crystal, symmetry, theory, remark, magnetic moment per atom [μB per atom]
Al5Fe6Mn, Cmmm, AM05, -, 0.36
Co3CrV4, P4/mmm, mBEEF, -, 0.66
manganese tellurite (MnTeO3), P21/c, mTASK, not the ground state, 1.00
MnPt5, P4/mmm, r2SCAN, not the ground state, 0.60